DFT results

[PBE+D3(BJ)] TaWS2Se2 (P-6m2), neutral Ta antisite on the W site, 24 atoms per supercell, pure elements as reference: formation energy = -1.04 eV
[r2SCAN meta-GGA] zinc-blende GaP (F-43m), neutral P vacancy, 32-atom cell, P-rich: formation energy = 4.13 eV
[SevenNet-0+D3(BJ) (machine-learned potential)] cubic perovskite potassium tantalum oxide, neutral Ta-site vacancy, 35 atoms per supercell, pure elements as reference: formation energy = 17.31 eV
[PET-OMat-S (machine-learned potential)] thallous iodide (Fm-3m), neutral Tl-site vacancy, 32-atom simulation cell, I-rich chemical potentials: formation energy = -0.19 eV